First-principles data

r2SCAN predicts that SmTaO4 (C2/c) has a formation energy of -3.53 eV/atom.
r2SCAN predicts that orthorhombic TlCaBr₃ (#62) has a formation energy of -1.80 eV/atom.
r2SCAN gives hexagonal ZrV₂ (#194) a formation energy of 0.05 eV/atom.
r2SCAN predicts that triclinic Ba₈Sr₇MoO₄(O₂)₁₄ (#1) has a formation energy of -2.06 eV/atom.
r2SCAN gives Ca5MgO6 (C2/m) a formation energy of -3.12 eV/atom.
r2SCAN gives cubic Sr₁₆Al₂₄CO₄₈Se₃ (#216) a formation energy of -3.15 eV/atom.
HSE06 predicts that orthorhombic Nb₃N₂ (#71) has a formation energy of -1.05 eV/atom.
r2SCAN gives tetragonal Ti₂₄Al₈C₃₁F (#123) (spin polarisation off) a formation energy of -0.66 eV/atom.
r2SCAN+rVV10 predicts that tetragonal BaRuP (#129) has a formation energy of -0.97 eV/atom.
r2SCAN predicts that trigonal HfZrN (#156) has a formation energy of -1.35 eV/atom.
r2SCAN gives trigonal MnCo₄Ge₆ (#164) a formation energy of 0.10 eV/atom.
HSE06 gives rhombohedral CuSbS₃ (#148) a formation energy of -0.20 eV/atom.